DFT results

Ru(0001), with a quarter layer of O in hcp hollows (2×2), reaction H2 → H* + H* (on the surface's metal atoms), 1.01 nm² cell / r²SCAN+rVV10 (remark: not checked against measurements) / adsorbed-product state energy with respect to the isolated reactants (with annealing of the surface): -0.86 eV